Calculated properties

At the r2SCAN+rVV10//rev-vdW-DF2 level, the reaction 4/9 RhAl(s) + AlH(CH3)2(g) → 2/9 Rh2Al5(s) + 1/12 Al4C3(s) + 7/4 CH4(g) (remark: this method missed its lab check, putting depositions too far uphill) shows a reaction energy without zero-point or thermal corrections of -1.99 eV, a Gibbs reaction energy at 200 °C, all gases at 1 bar each of -1.99 eV, a Gibbs reaction energy at 300 °C, all gases at 1 bar each of -2.01 eV and a Gibbs reaction energy at 400 °C, all gases at 1 bar each of -2.03 eV.